Computed values

CsCu2Cl3 (Cmcm, no. 63) / r²SCAN+rVV10 / density: 4.15 g/cm^3 / decomposition energy (negative if stable): 31 meV per atom / cohesive energy of the solid: 3.37 eV per atom
KPS3 (R3m, no. 160) / r2SCAN meta-GGA / r2SCAN electronic dielectric constant: 3.55
Sr2CmTaO6 (R3, no. 146) / HSE06 hybrid DFT / calculated smallest direct band-gap energy Eg,dir: 4.73 eV
Rb2SeCl6 (Fm-3m) / HSE06 hybrid DFT / calculated smallest direct band-gap energy Eg,dir: 3.46 eV
CrSnOsO6 (P42nm, no. 102) / r²SCAN+U / density: 7.71 g/cm^3
Eu3Al2P4 (C2/c) / r2SCAN meta-GGA / largest local moment: 6.82 μ_B / magnetization: 1.16 T / absolute DOS spin polarization at EF: 100 % / energy of the lowest non-ferromagnetic order relative to the ferromagnetic state: 10 meV per magnetic atom
BaHgSe2 (Pnma, no. 62) / r²SCAN+rVV10 / formation energy per atom: -1.35 eV per atom
TiFeP (Pnma, no. 62) / DFT (PBEsol) / magnetization M: 0.00 μB/atom
Tl3CdSbO5 (C2/m, no. 12) / DD-r²SCANH with spin-orbit coupling / bandgap difference (lowest direct − fundamental, DD-r2SCANH): 0.29 eV
Fe3Pt (R-3m, no. 166), transition: Curie / PBE linear response, Monte Carlo / Curie temperature from linear response: 1183 K; vs experimental value: Fe3Pt (ordered Cu3Au type, Pm-3m): Curie temperature = 430 K
KNaSO4 (Cc) / r2SCAN meta-GGA / formation energy per atom: -1.99 eV per atom
Na4MoFe2As4 (P-42m, no. 111) / r²SCAN+rVV10 / average volume per atom: 20.5 A^3/atom
Ni4TeO8 (C2/m) / r²SCAN+U / magnetization M: 0.15 μB/atom
HgAs2 (C2/m, no. 12) / r²SCAN+rVV10 / average volume per atom: 24.3 A^3/atom
Se3I2Br2 (C2/m, no. 12) / r²SCAN+rVV10 / formation energy per atom: 0.00 eV per atom
Ba2Co2O5 (P21, no. 4) / r²SCAN+U / calculated band gap: 1.79 eV